Compound & Space group & System & Theory & Average phonon broadening relative to mode frequency at 300 K from the BTE with the r2SCAN functional [%] & Fractional contribution of intermode tunnelling to κ$_{ph}$ at T = 300 K from the phonon Boltzmann equation in r2SCAN [%] \\
\hline
Fe5 Pb1 Y12 & Immm, #71 & temperature: 300 & Boltzmann equation in r2SCAN & 1.54 & 10.51 \\
Ni2 Sc1 Si2 & I4/mmm, #139 & temperature: 300 & Boltzmann equation in r2SCAN & 1.17 & 0.91 \\